Computed values

Within HSE06-D3(BJ)//r2SCAN+rVV10, the reaction MoO2Cl2 → MoO2Cl* + Cl* at a full inhibitor layer of butanethiol (bound by BuSH + F* → C4H9S* + HF; 4.2 per nm²) on amorphous HfO2 with 6.7 F per nm² (1.19 nm² cell) (remark: not checked against measurements; from a constrained structure, not a true saddle; one patch of a glass that a learned potential made; the slab has a lower form) is found to have a transition-state energy (relative to the separated reactants) of 0.13 eV, an activation barrier (from the adsorbed state) of 1.32 eV and a shift of the transition-state energy by the inhibitor (inhibited less uninhibited surface, each at its best site) of 1.19 eV. The reaction HfCl4 → HfCl3* + Cl* at a full inhibitor layer of (dimethylamino)trimethylsilane (bound by SiMe3(NMe2) → SiC3H9* + C2H6N*; 1.2 per nm²), less one molecule per cell, on W(110), with half a layer of O in threefold hollows (2×1) (1.70 nm² cell) was studied in rev-vdW-DF2//r2SCAN+rVV10 (remark: not checked against measurements), where its transition-state energy (relative to the separated reactants) equals -1.78 eV, its activation barrier (from the adsorbed state) equals 0.05 eV and its reaction energy (from the separated reactants to the adsorbed products) equals -1.84 eV. Within r2SCAN+rVV10, the reaction [C4H9S]* + MoO2Cl2 → Cl* + [C4H9S]MoO2Cl at a full inhibitor layer of butanethiol (bound by BuSH → C4H9S* + ½ H2; 5.6 per nm²) on bare Cu(110) (1.08 nm² cell) (remark: not checked against measurements; a lower path may exist; the top may be a constrained point on the way into the layer) is found to have a transition-state energy (relative to the separated reactants) of 1.56 eV. The reaction [C7H5O2]* + MoCl5 → Cl* + [C7H5O2]MoCl4 at a full inhibitor layer of benzoic acid (bound by PhCOOH + OH* → C7H5O2* + H2O; 3.4 per nm²) on amorphous SiO₂ film surface with an areal OH density of 4.1/nm² (surface cell area 1.45 nm²) was studied in HSE06-D3(BJ)//r2SCAN+rVV10 (remark: not checked against measurements; one patch of a glass that a learned potential made; the slab has a lower form), where its transition-state energy (relative to the separated reactants) equals 1.47 eV, its activation barrier (from the adsorbed state) equals 2.31 eV, its reaction energy (from the separated reactants to the adsorbed products) equals -1.05 eV and its reaction energy (from the separated reactants to the separated products) equals 0.02 eV. The reaction [C4H11O3Si]* + Mo(CO)6 → [C4H11O3Si]Mo(CO)5* + CO at a full inhibitor layer of butyltrihydroxysilane (bound by Si(nBu)(OH)3 → SiC4H11O3* + ½ H2; 5.6 per nm²), less one molecule per cell, on clean TiN(100) surface (surface cell area 1.78 nm²) was studied in rev-vdW-DF2//r2SCAN+rVV10 (remark: not checked against measurements; a higher saddle may lie on the way; a structure isn't fully relaxed; from a constrained structure, not a true saddle), where its transition-state energy (relative to the separated reactants) equals 2.68 eV. The reaction [C6H5O]* + HfCl4 → Cl* + [C6H5O]HfCl3 at a full inhibitor layer of phenol (bound by phenol → C6H5O* + H*; 1.7 per nm²) on amorphous Si₃N₄ surface with 4.3 NH₂ nm⁻² and 4.3 NH nm⁻² (surface cell area 1.16 nm²) was studied in optB88-vdW//r2SCAN+rVV10 (remark: not checked against measurements; its edge-sharing tetrahedra may be unusually reactive; one patch of a glass that a learned potential made; the slab has a lower form), where its transition-state energy (relative to the separated reactants) equals 0.06 eV, its activation barrier (from the adsorbed state) equals 2.01 eV, its reaction energy (from the separated reactants to the adsorbed products) equals -0.77 eV and its reaction energy (from the separated reactants to the separated products) equals 0.48 eV. Within rev-vdW-DF2//r2SCAN+rVV10, the reaction Ru(EtCp)2 → C14H17Ru* + H* (by C-H scission; Ru(EtCp)2 = bis(ethylcyclopentadienyl)ruthenium) at a full inhibitor layer of aniline (bound by aniline → C6H6N* + ½ H2; 3.3 per nm²), less one molecule per cell, on bare (10-10) face of ruthenium (surface cell area 0.92 nm²) (remark: not checked against measurements; its electronic state is in doubt; r2SCAN+rVV10's magnetism here may be an artefact) is found to have a transition-state energy (relative to the separated reactants) of -0.62 eV, a shift of the transition-state energy by the inhibitor (inhibited less uninhibited surface, each at its best site) of 2.66 eV and a reaction energy (from the separated reactants to the adsorbed products) of -1.18 eV. The reaction Ru(tmm)(CO)3 → Ru(tmm)(CO)2* + CO (Ru(tmm)(CO)3 = tricarbonyl(trimethylenemethane)ruthenium) at a full inhibitor layer of aniline (bound by aniline → C6H6N* + H*; 2.7 per nm²), less one molecule per cell, on bare noncrystalline Al₂O₃ (surface cell area 1.11 nm²) was studied in optB88-vdW//r2SCAN+rVV10 (remark: not checked against measurements; an unconfirmed saddle; one patch of a glass that a learned potential made), where its transition-state energy (relative to the separated reactants) equals 0.82 eV, its activation barrier (from the adsorbed state) equals 2.01 eV and its shift of the transition-state energy by the inhibitor (inhibited less uninhibited surface, each at its best site) equals 0.95 eV. Within optB88-vdW//r2SCAN+rVV10, the reaction [C2H5O]* + MoCl5 → Cl* + [C2H5O]MoCl4* at a full inhibitor layer of ethanol (bound by EtOH → C2H5O* + H*; 5.1 per nm²), less one molecule per cell, on bare TiSi₂(001) in the C54 phase (surface cell area 1.57 nm²) (remark: not checked against measurements; from a constrained structure, not a true saddle; the slab has a lower form) is found to have a transition-state energy (relative to the separated reactants) of -1.37 eV and an activation barrier (from the adsorbed state) of 1.13 eV. Within optB88-vdW//r2SCAN+rVV10, the reaction Ru(EtCp)2 → Ru(EtCp)* + EtCp* (Ru(EtCp)2 = bis(ethylcyclopentadienyl)ruthenium) at a full inhibitor layer of trimethoxy(propyl)silane (bound by Si(nPr)(OMe)3 → SiC6H15O3* + ½ H2; 1.4 per nm²) on bare Co(0001) (1.47 nm² cell) (remark: not checked against measurements; from a constrained structure, not a true saddle) is found to have a transition-state energy (relative to the separated reactants) of 0.10 eV, an activation barrier (from the adsorbed state) of 1.26 eV and a shift of the transition-state energy by the inhibitor (inhibited less uninhibited surface, each at its best site) of 0.55 eV. The reaction C4H9O3P* + H* + H2O → BuPO3H2 + OH* at a full inhibitor layer of butylphosphonic acid (bound by BuPO3H2 → PC4H10O3* + H*; 2.8 per nm²) on (0001) surface of wurtzite CoO bearing 5.7 bridging OH groups per square nanometre, representing cobalt native oxide (surface cell area 1.40 nm²) was studied in HSE06-D3(BJ)//r2SCAN+rVV10 (remark: r2SCAN+rVV10 missed its lab check on layers' densities and losses; a higher saddle may lie on the way; an unconfirmed saddle), where its transition-state energy (relative to the separated reactants) equals 0.86 eV.